Simulation summary

According to MACE-MPA-0 (machine-learned potential), ZnAlAsS (R3m, No. 160) has a lowest zone-center optical phonon frequency (negative if imaginary) of 77.49 1/cm. At the BEEF-vdW level, IrRhAl2 (Cmme) shows a lowest zone-center optical phonon frequency (negative if imaginary) of 23.34 1/cm. At the PET-OMat-S (machine-learned potential) level, Zn4SeTe3 (Cmmm, No. 65) shows a lowest zone-center optical phonon frequency (negative if imaginary) of -69.72 1/cm. According to DFT-PBEsol, CsLiCdS2 (I-4m2, No. 119) has a lowest zone-center optical phonon frequency (negative if imaginary) of 50.92 1/cm, an average electronic part of the relative permittivity of 4.749, a mean phonon thermal conductivity κph at a temperature of 300 K of 1.328 W/(m·K), a lattice thermal conductivity perpendicular to the c axis at 300 K of 1.576 W/(m·K), a c-axis phonon thermal conductivity κph at T = 300 K of 0.831 W/(m·K) and an average κL at 300 K (isotopically pure) of 1.337 W/(m·K).